With transition-state theory on RPBE//r2SCAN+rVV10, we obtain for the etch step (*Si)(*SiH)2SiH + CF2(g) → (*SiH)2SiH-CF2-*Si (CF2 inserting into the Si-Si back bond) on Si(110) surface with each topmost Si atom bonded to one H atom (in-plane cell area of 1.25 nm²) (remark: r2SCAN+rVV10 missed its lab check on barriers) a log10 of the elementary-step rate per free surface site in s⁻¹ from the gas at p = 1 Torr and T = 25 °C of -34.5, a log10 of the elementary-step rate per free surface site in s⁻¹ from the gas at p = 1 Torr and T = 250 °C of -19.2 and a log10 of the elementary-step rate per free surface site in s⁻¹ from the gas at p = 1 Torr and T = 600 °C of -10.9.
Calculations on the reaction O-Si(OEt)3* + H2O → O-Si(OH)(OEt)2* + EtOH (co-reactant's ligand exchange; following O-H* + Si(OEt)4 → O-Si(OEt)3* + EtOH; the grafted Si is bonded to one O of the surface) on non-crystalline SiO$_2$ with 4.1 surface OH per nm² (surface supercell of 1.45 nm²) with transition-state theory on ωB97M-V//r2SCAN+rVV10 (remark: r2SCAN+rVV10 missed its lab check on barriers; a higher saddle may lie on the way; a lower path may exist; one patch of a glass that a learned potential made) yield a common logarithm of the barrier-crossing frequency per free site, in s⁻¹, from the gas at 1 Torr and 100 °C of -8.7, a common logarithm of the barrier-crossing frequency per free site, in s⁻¹, from the gas at 1 Torr and 200 °C of -6.7, a common logarithm of the barrier-crossing frequency per free site, in s⁻¹, from the gas at 1 Torr and 300 °C of -5.3, a common logarithm of the barrier-crossing frequency per free site, in s⁻¹, from the gas at 1 Torr and 400 °C of -4.4, a log10 of the surface reaction rate constant in s⁻¹, starting from the adsorbed state, at 100 °C of -4.0 and a log10 of the surface reaction rate constant in s⁻¹, starting from the adsorbed state, at 200 °C of -0.8.
With transition-state theory on HSE06-D3(BJ)//r2SCAN+rVV10, we obtain for the etch step (*Ge)(*GeCl)(*Si)SiCl + HCl(g) → (*Ge)(*Si)SiCl2 + *GeHCl (HCl breaking the Si-Ge dimer bond) on Si$_{0.5}$Ge$_{0.5}$(100)-2×1 capped with one Cl per dimer atom (cell area 1.22 nm²) (remark: r2SCAN+rVV10 missed its lab check on barriers; one random arrangement of the alloy) a log10 of the gas-surface reaction rate per open site in s⁻¹ at 1 Torr and 25 °C, gas phase as the initial state of -23.1, a log10 of the gas-surface reaction rate per open site in s⁻¹ at 1 Torr and 250 °C, gas phase as the initial state of -11.9, a log10 of the gas-surface reaction rate per open site in s⁻¹ at 1 Torr and 600 °C, gas phase as the initial state of -5.8, a log10 of the surface reaction rate constant in s⁻¹ at 25 °C, from the adsorbed state of -16.8 and a log10 of the surface reaction rate constant in s⁻¹ at 250 °C, from the adsorbed state of -4.6.